Q: What does DFT-HSE06 give for La3SnSe3 (C2)?
A: The calculated Eg^dir is 0.53 eV.

Q: What does DFT-r2SCAN give for CuFe3O6 (R32)?
A: The atomic volume is 9.9 Å³/atom.

Q: What does r²SCAN with independent particles and HSE06's gap, at 589 nm give for CsTaB2O6 (Amm2) (gap: HSE06, wavelength: 589, thickness: 500)?
A: The real part of the refractive index at 589 nm (provided the direct gap exceeds the photon energy) is 1.80 and the refractive-index anisotropy Δn at 589 nm (when below the direct energy gap) is 0.047.

Task: estimate the DFT-r2SCAN result for U3Pt2Si4 (P-62m) (no spin).
Answer: ρ 12.16 g/cm³, cohesive energy of the solid 5.71 eV atom⁻¹ and total density of states (TDOS) at EF 1.777 per eV per atom

Q: What does DFT-PBE give for MgIn₃ (Pm3̄m, No. 221)?
A: The rigidity modulus is 10 GPa and the modulus of elasticity in tension is 27 GPa.

Task: estimate the DFT-r2SCAN result for NbRu₃B (Pm3̄m, No. 221) (non-spin-polarized).
Answer: atomic volume 13.3 Å³/atom

Q: What does G₀W₀@r²SCAN give for scheelite-type silver perrhenate (start: r²SCAN)?
A: The smallest direct energy gap from single-shot GW with r²SCAN orbitals and eigenvalues is 4.24 eV and the difference between the direct and fundamental band gaps (G0W0 from r2SCAN) is 0.14 eV.

Task: estimate the DFT-r2SCAN result for CsRbBi₂O₄ (C2, No. 5).
Answer: net magnetic moment μ 0.00 μB per atom

Q: What does r²SCAN+U+rVV10 give for barium monoferrite (BaFe₂O₄) (Ama2, No. 40)?
A: The ρ is 4.63 g/cm³.
In experiments on BaFe2O4 (hexagonal, P63/mmc), the density is 4.78 g/cm³ (298 K, X-ray).

Q: What does DFT-r2SCAN give for MnNiCuGe (F4̄3m, No. 216)?
A: The net magnetic moment μ is 1.02 μB per atom.

Task: estimate the DFT-r2SCAN result for CaCd₄Mn₂O₈ (Immm, No. 71).
Answer: ρ 6.21 g/cm³ and cohesive energy of the solid 4.12 eV atom⁻¹

Task: estimate the DFT-r2SCAN result for BaCaAlF₇ (C2/m, No. 12).
Answer: net magnetic moment μ 0.00 μB per atom

Task: estimate the DFT-HSE06 result for SrGeV₂O₈ (C2/m, No. 12).
Answer: calculated Eg 4.62 eV

Q: What does r²SCAN+U give for FeNbI₆ (P3̄1m, No. 162)?
A: The net magnetic moment μ is 0.62 μB per atom.

Q: What does DFT-r2SCAN give for ScMoO₄ (I4₁/a, No. 88)?
A: The net magnetic moment μ is 0.00 μB per atom.

Q: What does r²SCAN+D4 give for nitryl chloride (NO₂Cl) (Cmc2₁, No. 36)?
A: The ρ is 1.90 g/cm³ and the energy above the lowest-energy combination of other phases is 31 meV/atom.